DFT results

crystal  symmetry  system  functional  remark  relaxation volume (charge 0) [Å³]  slope of the formation energy with tensile biaxial strain in the (001) plane (charge 0) [meV/%]  slope of the formation energy with tensile strain under uniaxial stress along [100] (charge 0, minimum over orientations) [meV/%]  slope of the formation energy with tensile strain under uniaxial stress along [100] (charge 0, maximum over orientations) [meV/%]
wurtzite BeO  P63mc  F on O's site next to a vacancy of Be, in its lowest form at each charge  DD-r2SCAN  not checked against measurements  2.9  -58  -38  -7